Computed values

Task: estimate the r²SCAN+D4 result for a two-dimensional (2D) nanosheet of Hg2AsI in R3m (2L).
Answer: DOS near EF (about ±0.2 eV) 0.063 states/eV per atom

Task: estimate the DFT-r2SCAN result for Br substituting for S (next to 3 Mg and 3 Sn) in Mg2SnS3 in P-3m1 (1 in 27) (remark: doubtful).
Answer: net magnetic moment of the simulation cell (spin only) 1 Bohr magnetons

Q: What does rVV10 give for MgSn2Ge3O6 in Pmm2?
A: The heat of formation is -1.48 eV atom⁻¹.

Task: estimate the PET-MAD-S 1.6 (machine-learned potential) result for the (001) surface of W4GaS8 in F-43m (9.8 Å film).
Answer: specific surface energy 0.54 J m-2

Q: What does DFT-PBEsol give for a neutral Si vacancy (next to 2 Pt, 4 Si and 4 Zr) in ZrPtSi2 in Pmc21 (32-atom cell)?
A: The DOS near EF (about ±0.4 eV) is 0.516 states/eV per atom.

Task: estimate the DFT-PBE result for a V_Mg^× center in half-Heusler MgCuBi (simulation box of 24 atoms).
Answer: DOS near EF (about ±0.4 eV) 0.221 states/eV per atom

Q: What does PET-OMat-S (machine-learned potential) give for a Cd2ZnSeTe2(11-20) slab in P3m1 (d_slab = 4.4 Å)?
A: The specific surface energy is 0.17 J m-2.

Task: estimate the DFT-PBE result for NaLi3H4 in Pm-3m.
Answer: crystal density 1.015 g/cm3, mean nearest-neighbour distance 2.139 Å, cell length a 4.277 Å, mean bond length at the Na site for 6-fold coordination 2.139 Å and mean bond length at the Li site for 6-fold coordination 2.139 Å